AlN, complex of substitutional C on the N site and a N vacancy, charge 0 by DFT-r2SCAN → atoms-in-molecules (AIM) charge of one aluminum atom 1.2 Å from the defect's center 2.17 e, atoms-in-molecules (AIM) charge of one aluminum atom 2.0 Å from the defect's center 2.07 e, average net Bader charge of 2 aluminum atoms at a distance of 2.5 Å from the defect centre 2.37 e, average net Bader charge of 3 nitrogen atoms at a distance of 2.7 Å from the defect centre -2.40 e, average net Bader charge of 2 aluminum atoms at a distance of 3.0 Å from the defect centre 1.81 e, atoms-in-molecules (AIM) charge of one aluminum atom 3.3 Å from the defect's center 2.37 e
clean α-Al2O3(0001), surface Al atom (bonded to 3 O, and to Cl of the adsorbate; 0.5 Å above the adsorbate-free surface's top heavy atom) beside reacted Cl2 (split into Cl (on O) and Cl (on Al)), coverage 0.73 per nm² by r2SCAN on r2SCAN+rVV10 geometries (remark: other products may be lower) → Bader charge on Al in the ground state 2.47 e, final-state Bader charge of Al, including the core-hole charge 2.90 e